DFT results

Formula; Symmetry; System; Theory; Result
CoW2; Fm-3m; -; GGA-PBEsol; "calculated density 15.28 g/cc; mean nearest-neighbor separation 2.469 Å; lattice parameter a 5.702 Å; mean bond length between the W site and its 4 nearest neighbours 2.469 Å"
SrCa3S4; Pm-3m; -; GGA-PBEsol; "calculated density 2.970 g/cc; mean nearest-neighbor separation 2.864 Å; lattice parameter a 5.727 Å; average distance between Sr and its 6 nearest neighbours 2.864 Å; average distance between Ca and its 6 nearest neighbours 2.864 Å"
antiperovskite MgCNi3; -; -2% biaxial strain parallel to (001); GGA-PBEsol; "calculated density 6.751 g/cc; mean nearest-neighbor separation 2.014 Å; shortest C nearest-neighbour distance 1.848 Å; maximum distance from C to its first-shell neighbors 1.912 Å; ε⊥ (normal to the (001) plane) 1.359 %"
LiRuAl2; Fm-3m; -; GGA-PBEsol; "calculated density 5.033 g/cc; mean nearest-neighbor separation 2.589 Å; lattice parameter a 5.979 Å; mean bond length between the Al site and its 8 nearest neighbours 2.589 Å"